When Hf4ZrBN4 in I4/m is calculated with PET-MAD-S 1.6 (machine-learned potential), the bulk modulus is 212 GPa. When ZrScSe in P4/nmm, tetragonal is calculated with PET-OMat-S (machine-learned potential), the bulk modulus is 76 GPa.